Simulation summary

W2Fe2O9 [C2/c]
functional: HSE06
magnetic moment per atom: 0.00 Bohr magnetons per atom